Computed values

| crystal | system | functional | remark | energy per unit length of a shear soliton (FK model) [eV/nm] | Frenkel-Kontorova tensile soliton energy [eV/nm] | width of a tensile stacking boundary according to the Frenkel-Kontorova model [nm] |
|---|---|---|---|---|---|---|
| parallel-stacked bilayer MoSe2 along the AbA BcB → AbA CaC sliding path | under -2% biaxial strain, stacking listed bottom to top, anions in uppercase | rev-vdW-DF2 | not checked against measurements; sensitive to the choice of valence shells | 0.951 | 1.511 | 6.47 |